First-principles data

* orthorhombic ordered In0.6Al0.4P in Imm2, orthorhombic: PET-MAD-S 1.6 (machine-learned potential) Voigt–Reuss–Hill shear modulus 36.33 GPa, Young's modulus (Voigt–Reuss–Hill average) 92.84 GPa, VRH Poisson's ratio 0.278, theoretical Vickers hardness (H_v, empirical model) 5.486 GPa, polycrystalline longitudinal sound velocity 5.495 km/s, speed of sound (shear waves, polycrystal) 3.048 km/s
* trigonal Ti2NbCN2 in P-3m1, trigonal: PET-OMat-S (machine-learned potential) Voigt–Reuss–Hill shear modulus 148.2 GPa, Young's modulus (Voigt–Reuss–Hill average) 374.3 GPa, elastic constant C11 454.4 GPa, elastic constant C12 140.5 GPa, elastic constant C13 188.7 GPa, elastic constant C33 426.1 GPa
* rhombohedral ordered SnS1.5Te0.25Se0.25 in R3m, rhombohedral: PET-OMAD-S+D3(BJ) (machine-learned potential) Voigt–Reuss–Hill shear modulus 26.97 GPa, Young's modulus (Voigt–Reuss–Hill average) 66.45 GPa, maximum zone-centre phonon frequency ω_max of the modelled cell 306.0 cm^-1, mixing energy relative to Sn2S3Se and Sn2S3Te in the R-3m structure 1.887 meV/atom, VRH Poisson's ratio 0.232, polycrystalline longitudinal sound velocity 3.841 km/s
* Ru2AlGe in P4/mmm: r2SCAN meta-GGA Voigt–Reuss–Hill shear modulus 118.0 GPa, Young's modulus (Voigt–Reuss–Hill average) 303.1 GPa, VRH Poisson's ratio 0.285, polycrystalline longitudinal sound velocity 6.442 km/s, speed of sound (shear waves, polycrystal) 3.535 km/s, Debye temperature from elastic constants 495.6 K
* orthorhombic CoMg3ZnO5 in Imm2, orthorhombic: MACE-MPA-0 (machine-learned potential) Voigt–Reuss–Hill shear modulus 78.93 GPa, Young's modulus (Voigt–Reuss–Hill average) 201.6 GPa, maximum zone-centre phonon frequency ω_max of the modelled cell 492.7 cm^-1, mixing energy relative to CoZn4O5 and CoMg4O5 in the Immm structure -3.872 meV/atom
* trigonal Cd3Zn3S4Se2 in P3m1, trigonal: SevenNet-0 (machine-learned potential) Voigt–Reuss–Hill shear modulus 18.55 GPa, Young's modulus (Voigt–Reuss–Hill average) 50.08 GPa, elastic constant C11 80.75 GPa, elastic constant C12 45.57 GPa, elastic constant C13 37.78 GPa, elastic constant C33 97.32 GPa
* RbK2AuO in P4/mmm: DFT (PBEsol) Voigt–Reuss–Hill shear modulus 11.92 GPa, Young's modulus (Voigt–Reuss–Hill average) 29.98 GPa, maximum zone-centre phonon frequency ω_max of the modelled cell 238.7 cm^-1, VRH Poisson's ratio 0.258, polycrystalline longitudinal sound velocity 2.931 km/s, speed of sound (shear waves, polycrystal) 1.674 km/s
* rhombohedral ScGa3O6 in R3, rhombohedral: MACE-MPA-0 (machine-learned potential) Voigt–Reuss–Hill shear modulus 74.69 GPa, Young's modulus (Voigt–Reuss–Hill average) 197.0 GPa, maximum zone-centre phonon frequency ω_max of the modelled cell 636.6 cm^-1, mixing energy relative to Sc2O3 and Ga2O3 in the R-3c structure 25.08 meV/atom, VRH Poisson's ratio 0.319, polycrystalline longitudinal sound velocity 7.113 km/s
* elpasolite K2LiAlF6 in Fm-3m, cubic: DFT (PBE) Voigt–Reuss–Hill shear modulus 22.61 GPa, Young's modulus (Voigt–Reuss–Hill average) 58.69 GPa, elastic constant C11 60.72 GPa, elastic constant C12 42.29 GPa, elastic constant C44 40.56 GPa, VRH Poisson's ratio 0.298
* Sr4PdPb in Pmn21: PET-OMAD-S (machine-learned potential) Voigt–Reuss–Hill shear modulus 13.32 GPa, Young's modulus (Voigt–Reuss–Hill average) 33.81 GPa
* monoclinic Al5GaP3As3 in Cm, monoclinic: GFN1-xTB (tight binding) Voigt–Reuss–Hill shear modulus 33.42 GPa, Young's modulus (Voigt–Reuss–Hill average) 86.18 GPa, maximum zone-centre phonon frequency ω_max of the modelled cell 393.7 cm^-1, mixing energy relative to Al2PAs and Ga2PAs in the R3m structure -21.81 meV/atom, VRH Poisson's ratio 0.289, theoretical Vickers hardness (H_v, empirical model) 5.047 GPa
* monoclinic SnGeSi4O12 in C2, monoclinic: MACE-MPA-0+D3(BJ) (machine-learned potential) Voigt–Reuss–Hill shear modulus 33.28 GPa, Young's modulus (Voigt–Reuss–Hill average) 78.30 GPa, maximum zone-centre phonon frequency ω_max of the modelled cell 1069 cm^-1, mixing energy relative to SnSi2O6 and GeSi2O6 in the C2 structure 4.164 meV/atom, VRH Poisson's ratio 0.176, polycrystalline longitudinal sound velocity 5.012 km/s